First-principles data

Sn at the Σ13 (431)[-111] STGB in bcc Mo, lowest-energy site, one solute atom per 1.01 nm²
functional: r²SCAN
distance between the tin solute and its closest molybdenum neighbor: 2.78 Å
Bader partial charge of the Sn impurity atom: -0.13 e
Voronoi cell volume of the Sn solute: 18.9 Å3